Task: estimate the DFT (r2SCAN) result for L21 InMnNi$_2$.
Answer: crystal density 8.71 g cm⁻³, ΔE vs. competing phases 49 meV per atom, cohesion energy 3.94 eV atom⁻¹ and DOS at E$_F$ 0.83 per eV per atom

Q: What does HSE (32% exact exchange) give for Al$_{41}$Ga$_5$In$_2$N$_{48}$:O?
A: The energy relative to the unstrained binaries is 30 meV per cation.

Task: estimate the r2SCAN+U result for the neutral O vacancy in B$_2$FeInO$_6$ (R$\bar{3}$) (O-rich limit).
Answer: E$_{form}$ 4.92 eV

Task: estimate the DFT (r2SCAN) result for B$_2$CoW$_2$ (Immm).
Answer: crystal density 14.65 g cm⁻³, ΔE vs. competing phases -17 meV per atom, cohesion energy 7.03 eV atom⁻¹ and DOS at E$_F$ 0.47 per eV per atom

Task: estimate the DFT (r2SCAN) result for Nd3Cu4Si4 (Immm).
Answer: volume per atom 18.1 A^3/atom

Task: estimate the DFT (r2SCAN) result for LaPdSi$_3$ (I4mm).
Answer: E$_f$ -0.72 eV atom⁻¹

Q: What does r2SCAN+rVV10 give for CsCuO (I4/mmm)?
A: The magnetization M is 0.00 Bohr magnetons per atom.

Q: What does DFT (r2SCAN) give for AlO(OH) (Pmn21)?
A: The crystal density is 3.53 g cm⁻³, the ΔE vs. competing phases is 26 meV per atom and the cohesion energy is 5.37 eV atom⁻¹.
In the lab, it shows a density of 3.533 g/cm³ (δ).

Task: estimate the DFT (r2SCAN) result for MgO$_6$Pb$_2$U (P2$_1$/c).
Answer: volume per atom 14.1 A^3/atom

Task: estimate the HSE06 multiphonon capture (equal parabolas, linear coupling) plus radiative capture result for Al$_{15}$Ga$_{21}$N$_{36}$:Ca.
Answer: log10 of the hole-capture rate coefficient -6.51 cm³/s

Task: estimate the r2SCAN+rVV10 result for CuNbTe$_2$ (P6$_3$mc).
Answer: magnetization M 0.00 Bohr magnetons per atom

Task: estimate the r2SCAN+rVV10 result for CaSi$_2$Th (Pmmn).
Answer: volume per atom 23.8 A^3/atom